Calculated properties

At the r²SCAN+rVV10 level, the band of the symmetric Si-O stretch of O bonded to C and Si (mixed with the symmetric Si-O stretch of O bonded to two Si; motion of the slab's own bonds; one mode per cell) at the reacting site after the step O-H* + Si(nPr)(OMe)3 → O-Si(OMe)3* + C3H8 on SiO2 (amorphous, surface OH: 4.1 nm⁻²) (1.5 nm² per periodic cell) (remark: not checked against measurements; one small patch, and a learned potential made the glass; the product may have lower forms; less sure, as it couples to atoms that were held) shows an infrared intensity I_⊥ (per cell, field perpendicular to the surface plane) of 0.7 km/mol.

According to GGA-PBEsol, the band of the bend of GeH bonded to Ge and two Si (2 modes per cell) at the reacting site after the step Ge2H6(g) → Ge2H5* + H* (at the two atoms of one dimer (bare Ge and bare Ge)) on pristine Si(001)(2×1) (2.4 nm² per periodic cell) (remark: not checked against measurements; the product may have lower forms) has an infrared intensity I_⊥ (per cell, field perpendicular to the surface plane) of 0.3 km/mol.

At the rev-vdW-DF2 level, the band of the bend of CH bonded to two C and Ru (the 2nd highest in wavenumber of 5 such; 2 modes per cell) at the reacting site after the step RuCp2 → C10H9Ru* + H* (RuCp2 dissociates at a C-H bond of a ring) on Ru(0001)-(2×2)-O (hcp hollow, 1/4 ML) (1.0 nm² per periodic cell) (remark: not checked against measurements; the product may have lower forms) shows an infrared intensity I_⊥ (per cell, field perpendicular to the surface plane) of 0.2 km/mol.

According to rev-vdW-DF2, the band of the Ru-C stretch of CH bonded to two C and Ru (mixed with the Ru-C stretch of C bonded to three C and Ru; one mode per cell) at the reacting site after the step N-H* + Ru(EtCp)(dmpd) → N-Ru(EtCp)* + Hdmpd (dmpd = 2,4-dimethylpentadienyl) on β-Si3N4(0001) with 6.0 NH2 and 6.0 NH per nm² (1.5 nm² cell) (remark: not checked against measurements; the product may have lower forms; less sure, as it couples to atoms that were held) has an infrared intensity I_⊥ (per cell, field perpendicular to the surface plane) of 0.7 km/mol.